Computed values

Calculations on PdPt2 (110) [I4/mmm, No. 139] (d_slab = 7.8 Å) with r2SCAN+D3(BJ)-ATM yield a WF of 5.5 eV.